Calculated properties

Calculations on the reaction O-H* + MoO2Cl2 → O-MoO2Cl* + HCl at a full inhibitor layer of (dimethylamino)dimethyl(octyl)silane (bound by SiMe2(nOct)(NMe2) + H* → SiC10H23* + C2H7N; 2.7 per nm²), less one molecule per cell, on amorphous Al2O3 with 7.2 OH/nm² (cell footprint 1.11 nm², gas pressure set to 10 Pa) with transition-state theory on HSE06-D3(BJ)//r²SCAN+rVV10 (remark: not checked against measurements; from a constrained structure, not a true saddle; one patch of a glass that a learned potential made; the separated products may be too high; the slab has a lower form; the top may be a constrained point on the way into the layer; with estimated vibrations) yield a log10 of the net rate per site in s⁻¹ at 250 °C, ignoring competing reactions of 3.0, a log10 of the net rate per site in s⁻¹ at 400 °C, ignoring competing reactions of 2.0 and a log10 of the net rate per site in s⁻¹ at 550 °C, ignoring competing reactions of 1.2. With optB88-vdW//r²SCAN+rVV10, we obtain for the reaction Ru(tmm)(CO)3 → Ru(tmm)(CO)2* + CO (Ru(tmm)(CO)3 = tricarbonyl(trimethylenemethane)ruthenium) at a full inhibitor layer of 3-hexyne (bound by hexyne + H* → C6H11*; 3.1 per nm²), less one molecule per cell, on O-terminated TiN(111) with 1 ML O on the sites of the next N layer and H on 1/3 of the O atoms (in-plane cell area 1.62 nm²) (remark: not checked against measurements; a spectator ligand has slipped on or left its metal) a reaction energy from the separated reactants to the separated products of 2.44 eV. With rev-vdW-DF2//r²SCAN+rVV10, we obtain for the reaction Si-H* + Ru(dmbd)(CO)3 → Si-Ru(CO)3(dmbd·H)* (Ru(dmbd)(CO)3 = tricarbonyl(2,3-dimethylbutadiene)ruthenium) on Si(100)-(2×1), with one NH2 and one H on each dimer, and every NH2 on the same side of the row (1.18 nm² cell) (remark: not checked against measurements) an energy of the adsorbed products relative to the separated reactants of 0.02 eV. With optB88-vdW//r²SCAN+rVV10, we obtain for the reaction MoF6 → MoF5* + F* on pristine (110) surface of NiAl (in-plane cell area 0.92 nm²) (remark: not checked against measurements; other bonds change too) an annealed-surface reaction energy, separated reactants to adsorbed products of -3.31 eV. Calculations on the reaction MoO2Cl2 → MoO2Cl* + Cl* at a full inhibitor layer of aniline (bound by aniline → C6H6N* + ½ H2; 3.9 per nm²), less one molecule per cell, on (110)-oriented Mo with a (2×1) superstructure of O in threefold hollows (one O per two surface Mo atoms) (cell footprint 1.82 nm², gas pressure set to 10 Pa) with transition-state theory on rev-vdW-DF2//r²SCAN+rVV10 (remark: not checked against measurements; a higher saddle may lie on the way; the inhibitors move aside, over an unknown barrier; with estimated vibrations) yield a common logarithm of the forward reaction rate coefficient (per second, from the adsorbed state) at 400 °C of 2.0. With rev-vdW-DF2//r²SCAN+rVV10, we obtain for the reaction SiH3(NSi2H6) → SiH3* + NSi2H6* at a full inhibitor layer of butanethiol (bound by BuSH → C4H9S* + ½ H2; 6.1 per nm²), less one molecule per cell, on bare Cu(111) (1.48 nm² cell) (remark: not checked against measurements; from a constrained structure, not a true saddle; the inhibitors move aside, over an unknown barrier) an energy of the transition state with respect to the separated reactants of 1.92 eV, an E_a from the adsorbed state of 2.34 eV and a change in transition-state energy on inhibition, inhibited minus uninhibited, most favourable site on each surface of 1.67 eV. With transition-state theory on HSE06-D3(BJ)//r²SCAN+rVV10, we obtain for the reaction MoO2Br* + H2 → MoHOBr(OH)* on O-MoO2Br* product of O-H* + MoO2Br2 → O-MoO2Br* + HBr on hydroxylated monoclinic ZrO2(-111) with 4.5 bridging OH/nm² (cell footprint 1.33 nm², gas pressure set to 10 Pa) (remark: not checked against measurements; with estimated vibrations) a common logarithm of the forward reaction rate coefficient (per second, from the adsorbed state) at 250 °C of -4.5. Calculations on the reaction MoOF3* + H2 → MoHF3(OH)* on MoOF4-reacted amorphous WO3 (4.1 OH/nm², tungsten native-oxide model), i.e. after O-H* + MoOF4 → O-MoOF3* + HF (cell footprint 1.46 nm², gas pressure set to 10 Pa) with transition-state theory on ωB97M-V//r²SCAN+rVV10 (remark: not checked against measurements; from a constrained structure, not a true saddle; one patch of a glass that a learned potential made; the precursor's own reaction is doubtful; with estimated vibrations) yield a common logarithm of the forward reaction rate coefficient (per second, from the adsorbed state) at 250 °C of -10.3. With r²SCAN+rVV10, we obtain for tris(acetylacetonato)ruthenium adsorbed on amorphous HfO2 with 6.7 OH/nm² (in-plane cell area 2.39 nm²) (remark: one patch of a glass that a learned potential made) a shortest distance from the molecule's O to the surface's H of 1.68 Å and a net molecular charge in the adsorbed state (Bader partitioning) of 0.03 e. With rev-vdW-DF2//r²SCAN+rVV10, we obtain for the reaction Hf(NMe2)4 → Hf(NMe2)3* + NMe2* (Hf(NMe2)4 = tetrakis(dimethylamido)hafnium) at a full inhibitor layer of butanethiol (bound by BuSH → C4H9S* + ½ H2; 6.1 per nm²), less one molecule per cell, on pristine W(110) (in-plane cell area 1.48 nm²) (remark: not checked against measurements; from a constrained structure, not a true saddle; the reference layer relaxed to a lower form) an energy of the transition state with respect to the separated reactants of 5.12 eV, an E_a from the adsorbed state of 5.69 eV and a change in transition-state energy on inhibition, inhibited minus uninhibited, most favourable site on each surface of 8.13 eV. Calculations on the reaction Hf(OiPr)4 → Hf(OiPr)3* + OiPr* (Hf(OiPr)4 = tetraisopropoxohafnium) on pristine Pt(111) (in-plane cell area 1.67 nm²) with RPBE//r²SCAN+rVV10 (remark: r2SCAN+rVV10 missed its lab check on barriers; its electronic state is in doubt; the saddle may be that of another motion) yield an E_a from the adsorbed state of 0.62 eV and an energy of the transition state with respect to the separated reactants of 1.75 eV. Calculations on the reaction [C6H6N]* + Hf(NMe2)4 → NMe2* + [C6H6N]Hf(NMe2)3 (Hf(NMe2)4 = tetrakis(dimethylamido)hafnium) at a full inhibitor layer of aniline (bound by aniline + OH* → C6H6N* + H2O; 4.9 per nm²), less one molecule per cell, on wurtzite-phase ZnO(0001) hydroxylated to a coverage of 5.6 bridge-bonded OH per nm² (in-plane cell area 1.44 nm²) with rev-vdW-DF2//r²SCAN+rVV10 (remark: not checked against measurements; a surface atom is drawn up, over an unknown barrier; other bonds change too; the polar slab has an unscreened field) yield a reaction energy from the separated reactants to the separated products of 2.77 eV. With r²SCAN+rVV10, we obtain for bis(cyclopentadienyl)nickel adsorbed on a full inhibitor layer of aniline (bound by aniline → C6H6N* + ½ H2; 1.9 per nm²) on pristine Ru(0001) (in-plane cell area 1.57 nm²) (remark: not checked against measurements) a molecular E_ads, negative for exothermic adsorption of -0.89 eV. Calculations on the reaction [C5H7O2]* + Ru(cymene)(chd) → [C5H7O2]Ru(cymene)* + chd (Ru(cymene)(chd) = (1,3-cyclohexadiene)(p-cymene)ruthenium) at a full inhibitor layer of acetylacetone (enol) (bound by Hacac + NH2* → C5H7O2* + NH3; 3.4 per nm²) on amorphous Si3N4 film surface with NH2 and NH site densities of 4.3 and 4.3 nm⁻², respectively (cell footprint 1.16 nm², gas pressure set to 10 Pa) with transition-state theory on r²SCAN+rVV10 (remark: not checked against measurements; its edge-sharing tetrahedra may be unusually reactive; no saddle was found; one patch of a glass that a learned potential made; the products lie above the transition state; the slab has a lower form; with estimated vibrations) yield a log10 of the reactive sticking coefficient at 250 °C of -23.1. Calculations on the reaction Mo(CO)6 → Mo(CO)5* + CO on Si0.5Ge0.5(100), with OH on each dimer's Si and H on its Ge, on alternate sides of the row (1.22 nm² cell) with rev-vdW-DF2//r²SCAN+rVV10 (remark: r2SCAN+rVV10 missed its lab check on barriers; one random arrangement of the alloy) yield an E_a from the adsorbed state of 1.23 eV and an energy of the transition state with respect to the separated reactants of 0.74 eV. With transition-state theory on ωB97M-V//r²SCAN+rVV10, we obtain for the reaction Mo(CO)6 → Mo(CO)5* + CO on Si-H-terminated α-cristobalite SiO2(101) (4.9 groups/nm²) (cell footprint 1.63 nm², gas pressure set to 10 Pa) (remark: r2SCAN+rVV10 missed its lab check on sticking probabilities; a lower path may exist; the saddle may be that of another motion) a log10 of the net rate per site in s⁻¹ at 150 °C, ignoring competing reactions of -11.9, a log10 of the net rate per site in s⁻¹ at 250 °C, ignoring competing reactions of -9.5, a log10 of the net rate per site in s⁻¹ at 350 °C, ignoring competing reactions of -7.8 and a log10 of the net rate per site in s⁻¹ at 450 °C, ignoring competing reactions of -6.6.